DFT results

[r²SCAN] beta-gallium oxide (space group C2/m, No. 12), selenium substitutional on oxygen (Se(O)), on O bonded to 3 Ga at 1.91 Å on average, magnetization 0 μB per cell at charge +2 and 1 μB per cell at charge +1 (remark: a lower electronic state was found; one charge is never the lowest (negative U); one vibration describes it poorly; from an extrapolated curve; such values missed their lab check): Huang–Rhys factor for lattice relaxation after the charge-state change +2 → +1, evaluated in charge state +1 = 63
[HSE06] α-quartz silica (space group P3_221, No. 154), defect pair of a phosphorus substitutional on silicon and a phosphorus substitutional on silicon (P(Si)–P(Si)), overall spin moment 1 μB when the defect charge is -1, 0 μB when it is -2, metastable arrangement when it is -2 (remark: one charge is never the lowest (negative U); it has rearranged away from the named sites; one vibration describes it poorly; such values missed their lab check): Huang–Rhys factor for lattice relaxation after the charge-state change -2 → -1, evaluated in charge state -1 = 94, ħΩ (charge -1, -1/-2 configuration coordinate) = 21 meV, Huang–Rhys factor for lattice relaxation after the charge-state change -1 → -2, evaluated in charge state -2 = 75, ħΩ (charge -2, -1/-2 configuration coordinate) = 30 meV, emission FWHM at 0 K for hole capture in charge state -2 = 0.54 eV